DFT results

Al5In2P3As4 [R3m] | GGA-PBEsol | volume: 23.2 Å³/atom
YBO3 [P21/m], same cell size and shape as LaBO3 | HSE | calculated smallest direct gap: 6.110 eV
SnCdTe2 [P3m1], -1.5% biaxial strain in the (0001) plane | r2SCAN+rVV10 | volume: 36.2 Å³/atom
SrCaNiGa [R3m] | r2SCAN+rVV10 | volume: 29.0 Å³/atom
RuKCs2H6 [Fm-3m] | r2SCAN+rVV10 | volume: 17.2 Å³/atom
SnZrRa2O6 [Fm-3m] | PET-MAD-S 1.6 (machine-learned potential) | bulk modulus: 143 GPa
AgLi [Fd-3m] | HSE | calculated band gap: 0.00 eV
NiZnYGe2 [I-4m2] | HSE (remark: without LO-TO splitting) | highest zone-center phonon frequency: 271 cm-1
AlGa2In3Sb6 [P-4m2] | GGA-PBEsol (remark: without LO-TO splitting) | highest zone-center phonon frequency: 307 cm-1
L12 PtCo3 | r²SCAN (remark: without LO-TO splitting) | highest zone-center phonon frequency: 224 cm-1
Nb2HfSrO8 [C2/m] | GGA-PBEsol | static dielectric constant: 10.6
Mo2BSi [P63/mmc] | r²SCAN | phonon-limited resistivity at 300 K: 28.7 μΩ cm
ordered Ga0.5Al0.5Bi [I-42d] | optB88-vdW (remark: without LO-TO splitting) | highest zone-center phonon frequency: 272 cm-1
C6N4 [P21/c] | rVV10 | volume: 14.9 Å³/atom
ordered BaW0.5Mo0.5O4 [I-4] | GGA-PBEsol | bulk modulus: 63 GPa
Au2HgGeS2Te2 [C2] | r²SCAN | transverse speed of sound in a polycrystal: 0.914 km/s | elastic Debye temperature: 99.71 K